Simulation summary

amorphous phase of In-Ga-Zn-O with 2:1:3 cation stoichiometry, O atom (bonded to 2 In, 1 Ga and 1 Zn at 1.90 to 2.17 Å), defect-free quenched configuration #2
functional: LAK on r²SCAN geometries
remark: such values missed their lab check; a learned potential made the glass
C_Q (e²qQ/h) of ¹⁷O: -1.28 MHz

amorphous phase of In-Ga-Zn-O with 1:1:4 cation stoichiometry, O atom (bonded to 4 Zn; 3.61 Å from the defect) (the lower in coupling of 2 such) at interstitial H (charge +1; as a hydroxyl; nearest metals Zn at 2.3 Å, Zn at 2.4 Å, Zn at 2.4 Å, Zn at 2.6 Å and Zn at 2.7 Å)
functional: r²SCAN
remark: such values missed their lab check; a learned potential made the glass; includes a lasting rearrangement of the glass
C_Q (e²qQ/h) of ¹⁷O: -1.15 MHz
quadrupolar asymmetry: 0.89